Calculated properties

| Compound | Space group | Case | Method | Theoretical electronic band gap [eV] | observed |
|---|---|---|---|---|---|
| InGaZnO4 (IGZO) | R3m | (10-10) plane strained biaxially by +0.5% | PBEsol+D3 | 1.26 | unstrained InGaZnO4 (R-3m): band gap 3.5 eV (single crystal) |
| AgC5N6H3 | P21/c | +1.2% uniaxial strain along [001] | hybrid DFT (HSE06) | 2.80 | - |
| Co1 Cu2 Sn1 | F-43m | - | DFT (r2SCAN) | 0.00 | - |
| Fe2 Mn2 Ni3 Pd1 | C2/m | - | HSEsol | 0.00 | - |
| Ge3 S4 Se1 Te1 | - | 2D form, using the Sn3TeSeS4 cell parameters | DFT (PBEsol) | 0.32 | - |
| Er1 V2 | P6/mmm | - | HISS | 0.00 | - |
| C1 S14 | R-3m | - | HSE06+D3 | 3.63 | - |
| CaSc2O4 (calcium scandate) | Pnma | external pressure of 20 GPa | DFT (r2SCAN) | 3.96 | - |
| Ca1 Cd3 O4 | Cmmm | - | hybrid DFT (HSE06) | 1.55 | - |
| Ni1 Ru1 | Pm-3m | using the NiCu cell parameters | hybrid DFT (HSE06) | 0.00 | - |
| AuIn2SnBi | P3m1 | +3% biaxial strain in the (0001) plane, other dimensions held | BLYP | 0.00 | - |
| Al4 Ca2 Ga3 Li1 | P-4m2 | - | WC | 0.00 | - |